First-principles data

## CuKO in I4/mmm, ε_biax = +1.5% in the (001) plane
SevenNet-l3i5 (machine-learned potential) results
E(ε) − E(0): 2.023 meV atom⁻¹
average in-plane stress (tensile positive): 1.030 GPa

## Ga₃In₂As₂Sb₃ in R3m, ε_biax = -0.5% in the (101̄0) plane
r²SCAN results
E(ε) − E(0): 0.386 meV atom⁻¹
average in-plane stress (tensile positive): -0.488 GPa

## AgPtW in P4/nmm, +2.4% biaxial strain in (001), no Poisson relaxation
PET-OMat-S (machine-learned potential) results
E(ε) − E(0): 22.97 meV atom⁻¹
average in-plane stress (tensile positive): 8.792 GPa

## In₂Au in Fm3̄m, +1% biaxial strain in (110), no Poisson relaxation
MACE-MPA-0 (machine-learned potential) results
E(ε) − E(0): 1.728 meV atom⁻¹
average in-plane stress (tensile positive): 1.079 GPa

## Sn5GeSi4C2 in Cm, +2% biaxial strain in the (001) plane, other dimensions held
r²SCAN results
E(ε) − E(0): 10.59 meV atom⁻¹
average in-plane stress (tensile positive): 3.699 GPa

## Zn₃CdO₄ in R3m, ε_biax = -1.6% in the (112̄0) plane
GGA-PBEsol results
E(ε) − E(0): 3.693 meV atom⁻¹
average in-plane stress (tensile positive): -2.822 GPa

## Be₂KCsBr₆ in Cm, ε_biax = +1.5% in the (100) plane
PBEsol+D3(BJ) results
E(ε) − E(0): 1.887 meV atom⁻¹
average in-plane stress (tensile positive): 0.707 GPa

## Zn₂CdMgO₄ in I4̄m2, ε_biax = +2% in the (001) plane
MACE-MPA-0 (machine-learned potential) results
E(ε) − E(0): 4.538 meV atom⁻¹
average in-plane stress (tensile positive): 3.168 GPa

## AlBN₂ in R3m, ε_biax = +3% in the (0001) plane
PET-MAD-S 1.6 (machine-learned potential) results
E(ε) − E(0): 25.00 meV atom⁻¹
average in-plane stress (tensile positive): 15.51 GPa

## Ga₅InP₃Sb₃ in P3m1, ε_biax = -1% in the (112̄0) plane
r²SCAN results
E(ε) − E(0): 2.194 meV atom⁻¹
average in-plane stress (tensile positive): -1.399 GPa

## Cu₂AgI₄ in P4̄2m, ε_biax = -1.2% in the (001) plane
HSE results
E(ε) − E(0): 0.641 meV atom⁻¹
average in-plane stress (tensile positive): -0.176 GPa

## GaInAs₂ in Cm, ε_biax = +1.5% in the (001) plane
r²SCAN results
E(ε) − E(0): 3.958 meV atom⁻¹
average in-plane stress (tensile positive): 1.622 GPa

## SnS₂ in R3̄m, ε_biax = -0.8% in the (0001) plane
rVV10 results
E(ε) − E(0): 1.284 meV atom⁻¹
average in-plane stress (tensile positive): -1.103 GPa

## Rb2AgRhH6 in P-3m1, -4.5% biaxial strain in the (0001) plane, other dimensions held
optB88-vdW results
E(ε) − E(0): 11.34 meV atom⁻¹
average in-plane stress (tensile positive): -2.766 GPa

## MgCaSeS in Amm2, -3.6% axial strain in the [010] direction
r²SCAN results
E(ε) − E(0): 6.905 meV atom⁻¹
uniaxial stress (tension positive): -2.624 GPa

## In3GaTeS3 in Pm, +1.5% biaxial strain in the (001) plane
r2SCAN+D3(BJ) results
E(ε) − E(0): 1.970 meV atom⁻¹
average in-plane stress (tensile positive): 0.805 GPa

## Ga₄InP₄Sb in R3m, under +6.75% shear between [112̄0] and [11̄00]
PET-MAD-S 1.6 (machine-learned potential) results
E(ε) − E(0): 13.72 meV atom⁻¹
shear stress σ_s: 2.854 GPa

## PdPt2Sb2 in R-3m, -1% uniaxial strain along [1-100]
PET-OMat-S (machine-learned potential) results
E(ε) − E(0): 0.270 meV atom⁻¹
uniaxial stress (tension positive): -0.460 GPa

## Cs2Al2P2S in C2/m, -1% biaxial strain in the (001) plane
r²SCAN results
E(ε) − E(0): 1.509 meV atom⁻¹
average in-plane stress (tensile positive): -0.878 GPa

## Fr₆Se₂IBr in P6̄m2, ε_biax = +2% in the (0001) plane
r²SCAN results
E(ε) − E(0): 1.944 meV atom⁻¹
average in-plane stress (tensile positive): 0.251 GPa

## BeS in P42/mnm, +1% uniaxial strain along [001]
r²SCAN results
E(ε) − E(0): 0.764 meV atom⁻¹
uniaxial stress (tension positive): 1.681 GPa

## Hg₂STe in P4̄m2, ε_biax = +3% in the (001) plane
HSE results
E(ε) − E(0): 7.321 meV atom⁻¹
average in-plane stress (tensile positive): 1.247 GPa

## AlPS3Se in P1, +1.6% biaxial strain in the (001) plane
r²SCAN results
E(ε) − E(0): 0.831 meV atom⁻¹
average in-plane stress (tensile positive): 0.352 GPa

## AcZn2VN4 in I-42m, -1% uniaxial strain along [001]
r²SCAN results
E(ε) − E(0): 0.349 meV atom⁻¹
uniaxial stress (tension positive): -0.854 GPa